| Crystal | Case | Functional | Remark | Result |
|---|---|---|---|---|
| Cl-passivated Si(001)-(2×1) with +1.5% biaxial in-plane strain | reaction H2(g) + Cl* → H* + HCl(g) (exchange with a surface group; the two bonds swap partners) at a surface Si atom, 2.44 nm² supercell | ωB97M-V//r2SCAN+rVV10 with a CCSD(T) cluster correction | not checked against measurements | energy barrier measured from the adsorbed state 2.10 eV; transition-state energy relative to the separated reactants 2.06 eV; reverse activation energy from the adsorbed products 1.48 eV |
| α-cristobalite SiO2(101) with 4.9 NH2 per nm² | reaction N-H* + HfCl4 → N-HfCl3* + HCl, 1.63 nm² cell | HSE06-D3(BJ)//r2SCAN+rVV10 | r2SCAN+rVV10 missed its lab check on barriers; the slab has a lower form; the surface is metastable, as it has a lower form | reaction barrier from the adsorbed state 1.20 eV; transition-state energy relative to the separated reactants -0.61 eV |
| stepped H-terminated 4H-SiC(000-1) surface with bilayer-high steps | reaction H* + H* → H2(g) (recombinative desorption) at an atom of a step's edge and a top atom bonded to it (Si-H and C-H), 2.62 nm² supercell | r2SCAN+rVV10 | this method missed its lab check on barriers | energy barrier 3.41 eV; reverse activation energy from the adsorbed products 0.55 eV |
| amorphous Si3N4, surface groups: 4.3 NH2/nm² + 4.3 NH/nm² | reaction Ru(dmbd)(CO)3 → Ru(dmbd)(CO)2* + CO (Ru(dmbd)(CO)3 = tricarbonyl(2,3-dimethylbutadiene)ruthenium), surface cell area 1.16 nm² | HSE06-D3(BJ)//r2SCAN+rVV10 | r2SCAN+rVV10 missed its lab check on barriers; its edge-sharing tetrahedra may be unusually reactive; one patch of a glass that a learned potential made; the slab has a lower form | reaction barrier from the adsorbed state 1.92 eV; transition-state energy relative to the separated reactants 1.04 eV |
| amorphous Si2N2O with 1.7 NH2, 3.4 OH and 3.4 NH per nm² | reaction N-H* + GeCl4 → N-GeCl3* + HCl, 1.18 nm² cell | ωB97M-V//r2SCAN+rVV10 | r2SCAN+rVV10 missed its lab check on barriers; includes a surface proton's move; its edge-sharing tetrahedra may be unusually reactive; one patch of a glass that a learned potential made; the slab has a lower form | reaction barrier from the adsorbed state 0.74 eV |
| hydroxylated α-Al2O3(0001), with 15.3 bridging OH per nm² | reaction O-H* + SiH2Cl2 → O-SiH2Cl* + HCl (first ligand exchange), 1.37 nm² cell | ωB97M-V//r2SCAN+rVV10 | r2SCAN+rVV10 missed its lab check on barriers | energy barrier measured from the adsorbed state 0.41 eV; transition-state energy relative to the separated reactants -0.14 eV; reverse barrier (from the adsorbed state) 0.24 eV; energetic span of the reaction path, desorption included (largest rise from any state to a later one) 0.60 eV |
| TiN(100) (clean surface) | reaction MoCl5 → MoCl4* + Cl* at a full inhibitor layer of hexafluoroacetylacetone (enol) (bound by Hhfac → C5HO2F6* + ½ H2; 2.8 per nm²), surface cell area 1.78 nm² | rev-vdW-DF2//r2SCAN+rVV10 | not checked against measurements; an unconfirmed saddle; the adsorbed precursor is ionized, so this holds only at about one per cell | reaction barrier from the adsorbed state 1.41 eV |
| Si0.5Ge0.5(100)-(2×1) with one H per dimer atom | etch step (*Si)GeF3 + HF(g) → *SiH + GeF4(g) (HF breaking the last Ge-Si back bond; once the site has reacted with 2 HF), bonded neighbors of one Ge in the initial state: F (1.72 Å), F (1.74 Å), F (1.74 Å), Si (2.39 Å), lateral cell area 1.22 nm² | r2SCAN+rVV10 | this method missed its lab check on barriers; a lower path may exist; one random arrangement of the alloy | energy barrier from the adsorbed state 2.00 eV; transition-state energy relative to the separated reactants 1.58 eV; reverse activation energy from the adsorbed products 1.68 eV |
| HfF4 in amorphous form | ligand transfer F* + Hhfac → hfac* + HF, which hands hfac to a top Hf atom (originally bonded to 6 F), 1.39 nm² supercell | r2SCAN+rVV10 | this method missed its lab check on barriers; a lower path may exist; one site of one small amorphous model; the saddle may be that of another motion | energy barrier from the adsorbed state 1.54 eV; transition-state energy relative to the separated reactants 0.01 eV; reverse activation energy from the adsorbed products 0.02 eV |
| amorphous HfO2 surface with an OH density of 6.7 nm⁻² | reaction Hf(NEtMe)4 → HfC12H32N4(H)* (in which the surface's O-H bond parts, with what it took from the surface in brackets; Hf(NEtMe)4 = tetrakis(ethylmethylamido)hafnium) at a full inhibitor layer of aniline (bound by aniline + OH* → C6H6N* + H2O; 4.2 per nm²), surface cell area 1.19 nm² | optB88-vdW//r2SCAN+rVV10 | not checked against measurements; a surface atom is drawn up, over an unknown barrier; an unconfirmed saddle; crowded by its periodic images; one patch of a glass that a learned potential made | reaction barrier from the adsorbed state 1.95 eV |
| amorphous WO3 with 4.1 OH per nm² (a model of tungsten's native oxide) | reaction Hf(OiPr)4 → Hf(OiPr)3* + OiPr* (Hf(OiPr)4 = tetraisopropoxohafnium), 1.46 nm² cell | rev-vdW-DF2//r2SCAN+rVV10 | r2SCAN+rVV10 missed its lab check on barriers; one patch of a glass that a learned potential made | reaction barrier from the adsorbed state 0.72 eV; transition-state energy relative to the separated reactants -1.24 eV |
| AlN(0001) surface terminated by NH2 on three quarters of the top Al and by NH3 on the remaining quarter | reaction N-H* + butanal → N-(butanal·H)*, surface cell area 1.00 nm² | rev-vdW-DF2//r2SCAN+rVV10 | r2SCAN+rVV10 missed its lab check on barriers; a lower, reacted state exists; the polar slab has an unscreened field | reaction barrier from the adsorbed state 0.68 eV |